DFT results

Formula  Space group  System  Theory  Remark  Interstitial F–vacancy binding energy without zero-point correction (positive = attractive) [eV]  Vacancy trap binding energy for the fluorine interstitial (attraction positive, r2SCAN ZPVE included) [eV]
CTi  #225  F trapped at a vacancy of Ti, F next to 5 Ti and 2 C, host C displaced off the lattice sites  r2SCAN+rVV10 on rescaled r2SCAN geometries  not checked against measurements; the lone vacancy reconstructs, with host C displaced off the lattice sites  4.04  4.04
CHf  #225  F trapped at a vacancy of Hf, F next to 5 Hf and 1 C, host C displaced off the lattice sites  r2SCAN+rVV10 on rescaled r2SCAN geometries  not checked against measurements; the lone vacancy reconstructs, with host C displaced off the lattice sites  5.75  5.76